Computed values

- K3RbTl4S4 [P3m1]: DFT (PBEsol) atomic volume 31.5 Å3/atom
- YBi3O2S4 [Cm]: r2SCAN+D3(BJ) (remark: doubtful) electron effective mass 0.26 m_e